DFT results

When a surface Ga atom (bonded to 2 F and 3 O; 1.6 Å below the surface's top heavy atom; one of 4 alike) of fluorinated β-Ga2O3(010), with 2.9 terminal F and 8.7 bridging F per nm² is calculated with PBEsol ΔSCF on r²SCAN+rVV10 geometries (remark: its lab check passed, but had no case like this; the surface is metastable, as it has a lower form; its calibration, in a metal, may not carry over), the vacuum-referenced Ga 2p3/2 core-level binding energy calibrated against one experimental peak is 1124.39 eV.